Calculated properties

Calculations on FeAlSi2 (space group Cmcm) with r2SCAN-L yield a theoretical band gap of 0.0 eV.
Calculations on BaAg2SnSe3Te (space group P1) (-1% biaxial strain in the (001) plane) with GGA-PBEsol (remark: doubtful: the gap is so narrow that the bands may be crossed or inverted) yield a theoretical band gap of 0.1 eV.
With AK13, we obtain for Mg2ZnHgTe4 (space group Pm) a theoretical band gap of 2.0 eV.
With r2SCAN+SOC, we obtain for Zr27O49 (space group P3m1) (+1.6% biaxial strain in the (11-20) plane) a theoretical band gap of 0.2 eV.
With WC, we obtain for LaMnGe (space group P4/nmm) a theoretical band gap of 0.0 eV.
Calculations on Ag$_2$BiScSe$_4$ (space group Amm2) with WC yield a theoretical band gap of 0.7 eV.
Calculations on Ti3TaAl2C2 (space group P3m1) (+1.5% biaxial strain in the (10-10) plane, other dimensions held) with GGA-PBEsol yield a theoretical band gap of 0.0 eV.
With LDA, we obtain for CsUAuS$_3$ (space group Cmcm) a theoretical band gap of 0.0 eV.